compound; space group; system; functional; remark; result
acid dissociation [Cu(NH3)(H2O)4]²⁺ ⇌ [Cu(NH3)(OH)(H2O)3]⁺ + H⁺ in water; -; -; ωB97M-V/C-PCM//B3LYP-D4 with no outer waters and a literature proton hydration energy; the same calculation in ωB97M-V/SMD missed its lab check; pKa (25 °C) 1.9
pristine copper (111) surface; -; one impact of a neutral 25 eV F atom, incident perpendicular to a 0 K slab, targeted 0.1 Å from the uppermost Cu atom, undeflected path passing 0.10 Å from a top Cu atom and 1.36 Å from one 2.1 Å below the top, at the instant of peak force on the projectile; r2SCAN molecular dynamics; "the pseudopotentials make the closest collision's repulsion too low; one trajectory, not a mean"; "force on the incident particle 118.2 eV/Å; distance between the projectile and the nearest Cu atom 1.08 Å; depth of the impinging particle referenced to the topmost atom of the host (positive downwards) -1.01 Å; kinetic energy E_kin of the bombarding particle 0.62 eV"
β-Si3N4(0001) with 6.0 OH/nm² and 6.0 NH/nm²; -; "reaction C3H9Si* + H2O → C3H10OSi + H* at a full inhibitor layer of (dimethylamino)trimethylsilane (bound by SiMe3(NMe2) + H* → SiC3H9* + C2H7N; 2.0 per nm²), lateral cell area: 1.50 nm²"; ωB97M-V//r2SCAN+rVV10; "r2SCAN+rVV10 missed its lab check on layers' densities and losses; the slab has a lower form"; "activation energy Ea referenced to the adsorbed state 1.57 eV; ΔETS (vs. separated reactants) 1.17 eV; energy of the adsorbed products relative to the separated reactants -0.19 eV; reaction energy from the separated reactants to the separated products 0.64 eV; desorption energy of the gaseous by-product 0.83 eV"
clean (110) surface of RuAl; -; F atom (bonded to Ti, and to Ru of the surface) of intact adsorbed TiF4, adsorbed at a surface density of 1.00 × 10¹⁴ per cm²; r2SCAN ΔSCF on r2SCAN+rVV10 geometries; its lab check passed, but had no case like this; binding energy of the F 1s photoemission line (zero at the Fermi level, calibrated using one measured line) 683.96 eV
gaseous SiF3(O2CH); -; name: trifluoro(formato)silane; ωB97X-D3(BJ); -; "E_ZPE 0.933 eV; smallest harmonic wavenumber 76 cm^-1; highest harmonic frequency 3110 cm^-1"
titanium trialuminide (Al3Ti); #139; complex of one Ti atom on an Al site and one Al vacancy, D0_22 structure; DFT (PBEsol); "the same calculation in r2SCAN missed its lab check on diffusion in compounds; its lowest form is Ti vacancy plus 2 × Ti on Al's site"; "Em in the basal plane 1.45 eV; basal-plane diffusion activation energy Q, E_f + Em, stoichiometric composition at 300 °C 4.65 eV; activated-state energy for defect transport parallel to the basal plane, measured from the unreconstructed structure 1.15 eV; Em along c 1.89 eV; c-axis diffusion activation energy Q, E_f + Em, stoichiometric composition at 300 °C 5.09 eV; diffusion barrier along [001] with the lowest metastable state along the pathway as the energy zero 1.59 eV"
zinc blende ZnO with Be on 8.33% of the cation sites; -; stress-free, one quasi-random Zn44Be4O48 cell; DFT (r2SCAN); not checked against measurements; unit-cell edge length a 4.486 Å
diamond cubic silicon; #227; Pt-vacancy complex (Pt_Si–Va_Si), ground-state configuration in each charge state; hybrid DFT (HSE06); -; "ΔE_form at ε_vol = -1.5% (hydrostatic), q = -2, EF at VBM -391 meV; ΔE_form at ε_vol = +1.5% (hydrostatic), q = -2, EF at VBM 370 meV; ΔEf at -2% biaxial strain in the (001) plane, lowest-energy defect orientation, q = -2, EF = E_VBM -871 meV; ΔEf at +2% biaxial strain in the (001) plane, lowest-energy defect orientation, q = -2, EF = E_VBM 260 meV; formation enthalpy change of the defect in charge state -2 with uniaxial loading along [110] to -1% strain, preferred orientation, Fermi energy at the valence-band edge -377 meV; formation enthalpy change of the defect in charge state -2 with uniaxial loading along [110] to +1% strain, preferred orientation, Fermi energy at the valence-band edge -11 meV"
a parallel bilayer of H-MoTe2 sliding from AbA BcB to AbA CaC stacking; -; at +2% biaxial strain, sites lettered from the bottom, anions in capitals; HSE06-D3(BJ) on r2SCAN+rVV10 geometries; not checked against measurements; "Δ(V_vac,top − V_vac,bottom) 121.2 mV; switchable 2D sheet polarization (half the size of the change in dipole per area normal to the plane) 0.537 pC/m"
the reaction NHNH* → NHN* + H* on W(110); -; -; harmonic transition-state theory on rev-vdW-DF2; this method missed its lab check on barriers; "decadic logarithm of the forward rate coefficient in s⁻¹ at 200 °C 2.5; decadic logarithm of the forward rate coefficient in s⁻¹ at 300 °C 4.4; decadic logarithm of the forward rate coefficient in s⁻¹ at 400 °C 5.8; log10(k_rev/s⁻¹) at 300 °C, per site at unit coverages -1.1; log10 of the fraction of gas-phase collisions with the surface that lead to reaction at 300 °C 0.0"
free-standing (100) slab of tetragonal (P42/nmc) HfO2 with 8 cation layers; -; 3.6 × 3.6 × 5.2 Å cell setting, bare surfaces, lateral lattice parameters relaxed, areas from the unrelaxed slab; r2SCAN on r2SCAN+rVV10 geometries; not checked against measurements; bulk energy difference ΔE, parent phase minus monoclinic (P21/c) phase 147.5 meV per cation
antimony-doped Si3Ge (P-4m2) with [Sb_Ge] = 1.5×10²¹ cm⁻³ (12.5% of that sublattice); -; ordered-alloy model without spin-orbit coupling, periodic arrangement of neutral dopant atoms, undoped bulk r2SCAN cell dimensions; LAK on r2SCAN geometries; not checked against measurements; root-mean-square matrix element for electron scattering by dopants, multiplied by the cell volume, at wavevector transfer 1.14 Å⁻¹ and 0.20 eV from the band edge 55 eV Å³
gaseous MoO2Cl2; -; name: dichlorodioxomolybdenum; ωB97X-D3(BJ); -; "E_ZPE 0.263 eV; smallest harmonic wavenumber 121 cm^-1; highest harmonic frequency 1113 cm^-1"
lone ruthenium atom adsorbed on the (0001) plane of its own hcp crystal (Ru); -; unreconstructed surface, larger 150-site supercell; DFT (r2SCAN); "not checked against measurements; uses lower magnetic states in which it wasn't relaxed"; formation energy E_f, bulk reference 1.37 eV
gas-phase dissociative electron attachment e⁻ + In(CH2Ph)Cl2 → InCl2 + CH2Ph⁻; -; -; B2GP-PLYP-D3(BJ)//ωB97X-D3(BJ); not checked against measurements; thermochemical threshold at 0 K 1.34 eV
bare, unpassivated amorphous InGaZnO4; -; "surface Zn atom (bonded to 3 O, and to N of the adsorbate; 1.5 Å below the adsorbate-free surface's top heavy atom) beside intact adsorbed Hf(NMe2)4, adsorbed at a surface density of 0.86 × 10¹⁴ per cm²"; HSE06 ΔSCF on r2SCAN+rVV10 geometries; "its lab check passed, but had no case like this; one small patch, and a learned potential made the glass; partly dissociated, with a bond stretched by over 18%"; Zn 2p3/2 chemical shift referenced to the substrate's own Zn 2p3/2 line 0.31 eV